PBEsol run on UPd2Si2 [I4/mmm], +3.6% (001) biaxial strain finished: computed band gap = 0.00 eV [experiment: unstrained UPd2Si2 (ThCr2Si2 type, I4/mmm): band gap = 0 eV (a metal, no gap)]
r2SCAN run on CoPtCuAl5 [P4mm] finished: computed band gap = 0.00 eV
r2SCAN+D3(BJ) run on Ti2Pt3S6Se4 [P3m1] finished: computed band gap = 0.00 eV
PBE0 run on Ba3ZnAs2O [P4/mmm] finished: computed band gap = 1.81 eV
r2SCAN run on Mn2SnGe [I4mm], +1% (001) biaxial strain finished: computed band gap = 0.00 eV
r2SCAN run on InGaP2 [P3m1], +0.75% (0001) biaxial strain finished: computed band gap = 0.96 eV [experiment: unstrained Ga0.5In0.5P (alloy, F-43m): band gap = 1.98 eV]
r2SCAN run on Sr3MoO6 [P2_1/c], at p = 8 GPa finished: computed band gap = 2.76 eV
SCAN run on SnZn2F6 [P-62m] finished: computed band gap = 3.23 eV
HSE06 run on LiSb3O4Cl2 [Amm2] finished: computed band gap = 2.94 eV
HSE06+D3 run on C2H4O2SSe [Pc], [010] axis strained by -3%, remaining dimensions unchanged finished: computed band gap = 4.40 eV
GAM run on CH3N3O2Se [P-1], at p = 4 GPa finished: computed band gap = 3.47 eV
HSE06 run on BaSrSb2O6 [Cm], on the lattice of BaSrBi2O6 finished: computed band gap = 1.77 eV
HSE06+D3(BJ) run on C4H2N2O4 [P21/c], at 4.5 GPa finished: computed band gap = 3.60 eV
HSE06 run on SrAg2Pb2 [P4/nmm] finished: computed band gap = 0.00 eV
CAM-B3LYP run on BeHgZn2Se4 [R3m] finished: computed band gap = 4.39 eV
HSE06 run on InGaSTe [Ima2], at p = 4.5 GPa finished: computed band gap = 0.33 eV
MN12-SX run on Sb3Se4 [R-3m] finished: computed band gap = 0.00 eV
MS1 run on TaW2Mo5 [I4/mmm] finished: computed band gap = 0.00 eV
HSE06 run on Sr2CaGa2As4 [C2/m], -3.6% (001) biaxial strain finished: computed band gap = 0.44 eV
HSE06 run on Sr6AsP2At3 [C2/m], [100] axis strained by +2%, remaining dimensions unchanged finished: computed band gap = 2.17 eV
HSEsol run on Co2MgSi [Fm-3m] finished: computed band gap = 0.00 eV
PBEsol run on K3Tl3H4F2 [C2], in the Cs3K3H4F2 lattice finished: computed band gap = 0.44 eV
RS-DDH run on C13H12N2O2 [P-1] finished: computed band gap = 5.32 eV
PBEsol run on Pd3C [R-3c] finished: computed band gap = 0.00 eV